V_O in a-InGaZnO₄ (cooling rate 270 K/ps), E_F − E_CBM = 0, Δμ = 0 with respect to ½O₂ by HSE06 (remark: a learned potential made the glass; not checked against measurements; some of its traps are shallow in r2SCAN, and may ionise in a larger cell) -> standard deviation over sites of the formation energy (charge 0) 0.45 eV
Cl_O defect in a-In-Zn-O (In/Zn = 1/3), Fermi level at the conduction-band minimum, relative to ½Cl₂ and ½O₂ by DD-PBE0 (remark: a learned potential made the glass; not checked against measurements; the sites that gave a value needn't be typical; some sites trap no further electrons; some of its traps are shallow in r2SCAN, and may ionise in a larger cell) -> standard deviation over sites of the formation energy (charge -1) 0.81 eV
F_O in amorphous In-Ga-Zn-O (In:Ga:Zn = 1:3:2), Fermi level at the conduction-band minimum, relative to ½F₂ and ½O₂ by DD-PBE0 (remark: a learned potential made the glass; not checked against measurements; some of its traps are shallow in r2SCAN, and may ionise in a larger cell) -> standard deviation over sites of the formation energy (charge -1) 0.47 eV
N_O in amorphous In-Ga-Zn-O (In:Ga:Zn = 1:1:2), Fermi level at the conduction-band minimum, relative to ½N₂ and ½O₂ by DD-PBE0 (remark: a learned potential made the glass; not checked against measurements, and a related check on crystals missed; a single hole may be bound too weakly) -> standard deviation over sites of the formation energy (charge 0) 0.20 eV
interstitial hydrogen in amorphous indium gallium zinc oxide (In:Ga:Zn = 2:3:1), E_F − E_CBM = 0, Δμ = 0 with respect to ½H₂ by r2SCAN (remark: a learned potential made the glass; not checked against measurements; some of its traps are shallow in r2SCAN, and may ionise in a larger cell) -> standard deviation over sites of the formation energy (charge -1) 0.44 eV